First-principles data

rev-vdW-DF2 predicts that a 3-atom Pd cluster on hydroxylated monoclinic HfO2(-111), with 2.3 terminal OH and 2.3 bridging OH per nm² (unreacted with the surface) (remark: the same calculation in r2SCAN+rVV10 missed its lab check) has a heaped or upright form energy, taken relative to the flat-lying form of -0.08 eV.

GGA-PBEsol gives one adsorbed W atom on a (111)-oriented Au substrate compressed by 3% along both in-plane directions (remark: not checked against measurements; the adatom is metastable, as it's lower once it enters or rearranges the surface) a hopping barrier along the easiest diffusion direction of 0.093 eV and an adatom–substrate atom exchange barrier of 0.320 eV.

HISS gives an As vacancy near the interface of Al2O3 on In-terminated InAs(001) (2.0 Å into the InAs from interface 1, the upper cation-terminated (001) face of InAs against Al2O3) (remark: one site in one model; a metastable level in HSE06; a nearby site is lower; a lower state of another sort isn't counted; includes a wider rearrangement of the stack; the defect moves or rebonds away from this site; the same calculation in HSE06 missed its lab check) an E(+2/+1) − E_V, with E_V of InAs of 0.12 eV.

LAK on r2SCAN geometries predicts that a Ga atom (bonded to 4 O at 1.81 to 1.96 Å) (the lower in coupling of 2 such) in amorphous Ga-Zn mixed oxide with a molar Ga-to-Zn ratio of 2:1 (defect-free, quenched sample 4) (remark: such values missed their lab check; a learned potential made the glass) has a nuclear quadrupole coupling constant C_Q of ⁷¹Ga of 19.7 MHz.

HSE06 ΔSCF on r2SCAN+rVV10 geometries predicts that an F atom (in ClF; bonded to Cl) of reacted ClF3 (split into ClFO (with O from the slab, with no bond to the surface) and 2 × F (on Si)) on dried amorphous SiO2, with strained, exposed Si and 1.4 free OH per nm² (coverage 0.69 per nm²) (remark: not checked against measurements; one small patch, and a learned potential made the glass; the surface is metastable, as it has a lower form; other products may be lower; less sure, as electrons probably drifted into a level that the hole pulls down) has a F 1s core-electron binding-energy shift relative to molecular ClF₃ in the gas phase, F bound to Cl, mean over 3 atoms of -0.59 eV.

rev-vdW-DF2 predicts that the reaction ZrI₄(g) + 4 SiH₄(g) → ZrSi₂(s) + 2 SiI₂(g) + 8 H₂(g) (remark: this method missed its lab check, putting depositions too far uphill) has an electronic reaction energy ΔE_r of 2.46 eV, a free energy of reaction, ΔG_r, at 200 °C and a partial pressure of 1 bar for each gas of -0.59 eV, a free energy of reaction, ΔG_r, at 300 °C and a partial pressure of 1 bar for each gas of -1.16 eV and a free energy of reaction, ΔG_r, at 400 °C and a partial pressure of 1 bar for each gas of -1.75 eV.

r²SCAN gives a Ga atom (neighbours O at 1.86, 1.87, 1.93, 1.95 and 2.17 Å; nearest metal Ga at 2.86 Å; 4.17 Å from the defect) at an O vacancy with one H 2.1 Å away (charge 0; as H on metal; the missing O was bonded to 3 Ga; the metals nearest to the vacant site are Ga at 1.7 Å, Ga at 2.2 Å, Ga at 2.4 Å, Ga at 3.2 Å and Ga at 3.4 Å) in amorphous In-Ga mixed oxide with a molar In-to-Ga ratio of 1:5 (remark: a learned potential made the glass; this form is never the stable one in HSE06) a N_s↑ − N_s↓ in the atom's PAW sphere of 0.002 electrons, a p-projected spin density integrated over the atomic PAW sphere of 0.001 electrons and a d component of the site-projected spin magnetisation (PAW sphere) of 0.001 electrons.

B3LYP-D4/C-PCM gives Si-O scission by HF with H₃PO₄ (aqueous, SiO₂ modeled as the cluster Si(OH)F₂-OSi(OH)₃) (3 further explicit waters, etchant at 1 mol/L, its parts already together, associative path) (remark: this method missed its lab check) a ΔG at 25 °C from the lower to the upper of the two points defining the ωB97M-V barrier of 29.7 kJ mol⁻¹.

GGA-PBEsol gives an isolated Co adatom on Al(111) whose top layer contains Ag at a fraction of 1/4 (remark: the same calculation in r2SCAN+rVV10 missed its lab check on metal adatoms; the adatom is metastable, as it's lower once it enters or rearranges the surface; functionals disagree on its spin; the added element's arrangement is assumed) an adatom adsorption energy, E_ads = E(slab+atom) − E(slab) − E(atom) of -4.169 eV.

one-shot HSE06 on r2SCAN+rVV10 orbitals and geometries predicts that an unsupported (010) nanosheet comprising 6 cationic layers of orthorhombic Pca21-ZrO₂ (polar axis c, 2×1 cell, bare, doped with 1 Ge for Zr per 54 Å² cell, dopants in the second cation layer) (remark: the same calculation in r2SCAN+rVV10 missed its lab check) has an E_seg of Ge from mid-film, negative = favorable of -0.380 eV per Ge.

rev-vdW-DF2 predicts that an ordered monolayer of the carboxylic acid C13H26O2 (R-COOH → RCOO* + H*, R = dodecyl, H* on a surface anion) on rutile SnO₂, clean (110) surface (4.66 molecules per nm², 2 per cell) (remark: not checked against measurements; sensitive to the slab's thickness; not every molecule is bonded to the surface; protons moved, so the layer isn't quite the equation's product) has a monolayer formation energy per molecule from the uncoated substrate and the vapor (negative values favorable) of -2.74 eV and a SAM formation energy per area vs the unfunctionalized surface and gas-phase precursor (favorable when negative) of -12.8 eV/nm².

r2SCAN+rVV10//rev-vdW-DF2 gives the decomposition of SiHCl₃* to SiHCl₂* + Cl* over silicon-terminated tetragonal WSi₂(112) with preadsorbed fluorine (14.5 atoms/nm²) (1.24 nm² cell) (remark: the same calculation in rev-vdW-DF2 missed its lab check on clean surfaces' barriers; the layer has a lower arrangement that the search missed; the surface itself rearranges; counts from the reactant's rearranged layer; the top may be too high, as its layer is in a higher form than the reactant's; may include a further rebuilding of the surface; only an estimate, as no saddle converged) an apparent activation energy relative to the gas-phase reactant of 2.22 eV.

LAK on r2SCAN geometries predicts that the F-43m InP host with mercury incorporated at 3.12% of the indium lattice positions (6.1×10²⁰ cm⁻³) (periodic array of neutral dopants, at the undoped r2SCAN+rVV10 lattice, no spin-orbit coupling) (remark: the same calculation in HSE06 missed its lab check) has a shift of the absorption edge to higher energy of 0.200 eV, a free-hole optical mass m_opt of 0.560 m₀ and a bare plasma frequency ω_p of 1.23 eV.

PBEsol on HSE06 geometries gives the Ca–Si complex (Ca(Al)–Si(Al)) in alpha-alumina (charge +2, spin 1, about C1 symmetry, nucleus: Al with 6 O at 1.80 to 2.15 Å, 5.86 Å from the atom with the most spin) a ²⁷Al quadrupolar coupling constant of -7.10 MHz and a Voronoi spin population of the atom of -0.002 electrons.

optB88-vdW//rev-vdW-DF2 predicts that the surface reaction MoOBr₃(a) → MoBr₃(a) + O(a) on the Si termination of hexagonal MoSi₂(101̄1) (remark: this method puts whole depositions too far uphill; the surface itself rearranges) has a reaction energy with each species adsorbed separately of -0.08 eV.

r2SCAN ΔSCF on r2SCAN+rVV10 geometries gives an N atom (bonded to 2 C and Ti, and to Zr of the surface; N-C 1.47 Å, N-Ti 2.05 Å, N-surface Zr 2.38 Å) of intact adsorbed Ti(NMe2)4 on hydroxylated monoclinic ZrO2(-111), with 4.5 bridging OH per nm² (coverage 0.75 per nm²) (remark: not checked against measurements; a bond of the surface opens) a N 1s binding energy shift relative to N bonded to 2 C and Ti in gas-phase TDMAT of -0.30 eV, an initial-state part of the N 1s shift (relative to N bonded to 2 C and Ti in gaseous Ti(NMe2)4) of 0.79 eV and a final-state (screening) part of the N 1s shift (relative to N bonded to 2 C and Ti in gaseous Ti(NMe2)4) of -1.09 eV.

r2SCAN+rVV10 gives the reaction Ag* + PMe3(g) → Ag(PMe3)* at a top Ag atom (originally bonded to 4 Cl) on AgCl(100) (1.81 nm² cell) (remark: not checked against measurements; the whole slab distorted, so it may not be the real surface) a reaction energy of ligand uptake of -1.47 eV.

HISS predicts that an As monovacancy near the interface of Al₂O₃-capped, Ga-terminated GaAs(001) (1.7 Å into the GaAs from interface 1, the upper cation-terminated (001) face of GaAs against Al2O3) (remark: one site in one model; shallow levels aren't counted; the defect moves or rebonds away from this site; includes a wider rearrangement of the stack; a lower state of another sort isn't counted) has a stable defect charge at E_F − E_V = 0, with E_V that of GaAs of 1 e and an equilibrium charge state with E_F at the conduction band edge of GaAs of -3 e.

r2SCAN+rVV10 gives HfO₂ (tetragonal, P42/nmc) with [La] = 6.25% of cation sites, compensating [V_O] = 1.56% of O sites and the dopants filling consecutive cation planes normal to the FE-phase b axis one by one (stress-free, Hf30La2O63 cell) (remark: the tetragonal cell is distorted, and is tetragonal only on average) a mass density of 10.223 g/cm³ and an effective frequency of the polar lattice vibrations of 242 cm^-1.

HSE predicts that interstitial vanadium in diamond-cubic germanium (Fd3̄m, #227) (in its lowest form at each charge) has a trace of the relaxation volume tensor for q = +2, E_F at the VBM of 14.3 Å³, a defect relaxation volume in charge state +2 at E_F = E_CBM of 30.5 Å³, a dΔE_f/dε for (001) in-plane biaxial strain (positive in tension), q = +2, ε_F = 0 at the VBM of -84 meV/% and a linear coefficient of E_f(ε) for uniaxial stress in the [110] direction, ε > 0 in tension, charge state +2, ε_F at the VBM of -41 meV/%.

r²SCAN predicts that an O atom (bonded to 3 In and 1 Zn; 3.85 Å from the defect) at interstitial H (charge -1; as a hydroxyl; nearest metals Zn at 2.5 Å, In at 2.6 Å, In at 2.8 Å, In at 2.9 Å and In at 3.3 Å) in amorphous 10:1:1 indium-gallium-zinc oxide (remark: such values missed their lab check; a learned potential made the glass; it may ionize in a larger cell; metals trap two of the electrons, and in HSE06 such forms are almost never as stable as charge +1) has a ¹⁷O C_Q of 4.18 MHz and an asymmetry parameter of the nuclear quadrupole interaction of 0.33.

r2SCAN+rVV10 predicts that wurtzite-structure ZnO with 4.17% cation-site occupancy by tin and 4.17% charge-compensating metal-site vacancies (stress-free, one quasi-random Zn44Sn2O48 cell, uniform polarization reversal through the layered hexagonal structure) (remark: this method missed its lab check; real films switch at far lower fields) has an intrinsic coercive field for forward switching, from the steepest slope of the energy path of 9.3 MV/cm and a homogeneous-switching coercive field from the path's steepest slope, backward of 9.8 MV/cm.

PBEsol ΔSCF on r2SCAN+rVV10 geometries predicts that an N atom (bonded to 2 C and Hf, and to Al of the surface; one of 3 alike) of intact adsorbed Hf(NMe2)4 on bare AlN(10-10) (coverage 0.59 per nm²) (remark: its lab check passed, but had no case like this; partly dissociated, with a bond stretched by over 18%) has a N 1s core-level binding energy (CLBE, from the surface's pre-adsorption vacuum level, aligned to one measured peak) of 403.71 eV and a N 1s chemical shift referenced to the substrate's own N 1s line of 2.36 eV.

HSE gives a Ge dangling bond (backed by three O) with added NH2 near the interface of GeO2 on Ge(001) (3.6 Å into the amorphous GeO2 from interface 2) (remark: one site in one model; a nearby site is lower; a lower state of another sort isn't counted; the site was built around H, so may be tight; a lower structure may be missing; not checked against measurements) a NH₂ binding energy (positive = bound) vs. the free radical, charge state 0 before and after of 3.56 eV and an E_bind (gas-phase NH₂ radical reference, >0 = bound), E_F at midgap of Ge of 3.56 eV.